First-principles data

The Ir$_\text{Ti}$ defect in antiferrodistortive TiSrO$_{3}$ (charge +1, spin 1, about C1 symmetry, nucleus: Ir with 6 O at 1.88 to 1.98 Å, part of the defect and with the most spin) was studied in DD-PBE0 on HSE06 geometries (remark: transition-metal guests' couplings missed their lab check; much of the isotropic part may be the PAW potential's error; the PAW potential made test molecules' isotropic parts too large; some of the distortion may be the host's own; the orbital term is left out, and may be large; the isotropic part lacks core polarization), where its isotropic ¹⁹³Ir hyperfine coupling a equals -74.2 MHz.